{"compound": "orthorhombic Hf5Ga6", "space_group": "No. 65", "method": "r²SCAN", "real part of the dielectric constant at a wavelength of 633 nm": 2.3, "imaginary part of the dielectric function at 633 nm": 17}
{"compound": "rhombohedral Mg2Pd3Sn2", "space_group": "No. 160", "method": "r²SCAN", "real part of the dielectric constant at a wavelength of 633 nm": -10, "imaginary part of the dielectric function at 633 nm": 6.0}